crystal & symmetry & functional & remark & mixing enthalpy with respect to P-3m1 SnNi$_2$Se$_3$ and P-3m1 SnNi$_2$S$_3$ [meV atom⁻¹] \\
\hline
SnNi$_2$SeS$_2$ & C2/m, monoclinic & rev-vdW-DF2 & doubtful: it includes the strain energy of another functional's geometry & 3.593 \\